Formula; Space group; System; Method; Donor level (0/1+) above Ev [eV]; Donor level (0/1+) below Ec [eV]
ScAlCO; P63mc; F on O's site; r2SCAN with HSE06 band edges; 2.15; 0.02